Task: estimate the transition-state theory on HSE06-D3(BJ)//r²SCAN+rVV10 result for the etch step (*Si)(*SiH)2SiF + H2O(g) → (*Si)(*SiH)SiF(OH) + *SiH2 (H2O breaking the Si-Si chain bond) on Si(110):H (1 H per top Si) (A_cell = 1.25 nm²) (remark: r2SCAN+rVV10 missed its lab check on barriers).
Answer: log10 of the rate of passage through the TS in s⁻¹ per free site from the gas-phase reactant at 1 Torr and 25 °C -26.0, log10 of the rate of passage through the TS in s⁻¹ per free site from the gas-phase reactant at 1 Torr and 250 °C -13.8, log10 of the rate of passage through the TS in s⁻¹ per free site from the gas-phase reactant at 1 Torr and 600 °C -7.2, log10 of the rate constant in s⁻¹ for reaction from the adsorbed state at 25 °C -20.0 and log10 of the rate constant in s⁻¹ for reaction from the adsorbed state at 250 °C -6.9

Q: What does transition-state theory on r²SCAN+rVV10 give for the etch step (*O)2SiF2 + HF(g) → (*O)SiF3 + *OH (HF breaking the Si-O back bond; once the site has reacted with 1 HF) on α-cristobalite SiO2(101) with 4.9 single Si-OH groups per nm² (1.63 nm² slab cell) (remark: this method missed its lab check on barriers; a higher saddle may lie on the way)?
A: The lg(r/s⁻¹) per free surface site at 250 °C, starting from the gas at a pressure of 1 Torr is -4.8, the lg(r/s⁻¹) per free surface site at 600 °C, starting from the gas at a pressure of 1 Torr is -2.1, the log10 of the rate constant (s⁻¹) from the adsorbed state at 25 °C is -10.0, the log10 of the rate constant (s⁻¹) from the adsorbed state at 250 °C is -0.6 and the log10 of the rate constant (s⁻¹) from the adsorbed state at 600 °C is 4.4.